Calculated properties

Sm3SbO7 [Cmcm] / r2SCAN / ρ_calc: 7.36 g/cm^3 / E_compound − E_competing phases: -66 meV per atom
Ni-In compound NiIn4 [Cmce] / r²SCAN+rVV10 / ρ_calc: 7.74 g/cm^3 / E_compound − E_competing phases: 57 meV per atom / cohesive energy: 3.17 eV/atom / N(E_F): 0.50 per eV per atom